r2SCAN meta-GGA predicts that PtMg3Y (P21/m, #11) has a volume of 22.2 Å^3/atom. r²SCAN+U predicts that VNb6Tl2Cl18 (R-3, #148) has a DOS-weighted average of E − E_VBM over occupied V 3d states of -1.15 eV, an electron occupation of the 3p subshell per chlorine atom of 5.3 and a DOS-weighted average of E − E_VBM over occupied Cl 3p states of -4.51 eV. r²SCAN+rVV10 gives MnAg2AsSe4 (I-4, #82) a calculated E_gap of 0.00 eV. r2SCAN meta-GGA predicts that In7Ir2Ca (I4/mmm, #139) has a volume of 22.8 Å^3/atom.